Calculated properties

Q: What does r2SCAN give for PdZn3 (Pmmn)?
A: The colour CIELAB (L*) is 85, the colour CIELAB (a*) is 0.00, the colour CIELAB (b*) is 22 and the colour CIELAB (C*) is 22.

Q: What does r2SCAN give for YPd₆Ge₄ (P-6m2)?
A: The colour CIELAB (L*) is 78, the colour CIELAB (a*) is -5, the colour CIELAB (b*) is 3 and the colour CIELAB (C*) is 6.

Task: estimate the r2SCAN result for YRh₄Sn (F-43m).
Answer: colour CIELAB (L*) 86, colour CIELAB (a*) 1, colour CIELAB (b*) 10 and colour CIELAB (C*) 10

Q: What does r2SCAN give for Mg₃Pt₄Cu (P4/mmm)?
A: The colour CIELAB (L*) is 81, the colour CIELAB (a*) is -1, the colour CIELAB (b*) is 1 and the colour CIELAB (C*) is 1.

Task: estimate the r2SCAN result for Ti₂Cu₃ (P4/nmm).
Answer: colour CIELAB (L*) 79, colour CIELAB (a*) -2, colour CIELAB (b*) 7 and colour CIELAB (C*) 7

Task: estimate the r2SCAN result for Ir6Sn5B2 (P-62m).
Answer: colour CIELAB (L*) 73, colour CIELAB (a*) -1, colour CIELAB (b*) 2 and colour CIELAB (C*) 2

Q: What does r2SCAN give for ScMo₃B₄ (Amm2)?
A: The colour CIELAB (L*) is 78, the colour CIELAB (a*) is 3, the colour CIELAB (b*) is 4 and the colour CIELAB (C*) is 5.

Q: What does r2SCAN give for ZnGa₁₂Al₇ (R-3)?
A: The colour CIELAB (L*) is 96, the colour CIELAB (a*) is 0.00, the colour CIELAB (b*) is 0.00 and the colour CIELAB (C*) is 0.00.